Computed values

* KLuO2 (R-3m, no. 166): G₀W₀@r²SCAN (with r²SCAN's spin-orbit coupling added) smallest direct bandgap in single-shot GW (G₀W₀) with spin–orbit effects 5.92 eV, calculated G0W0+SOC direct–fundamental gap difference 0.00 eV
* SrGa2Te4 (Cccm, no. 66): G₀W₀@r²SCAN (with r²SCAN's spin-orbit coupling added) smallest direct bandgap in single-shot GW (G₀W₀) with spin–orbit effects 1.57 eV, calculated G0W0+SOC direct–fundamental gap difference 0.34 eV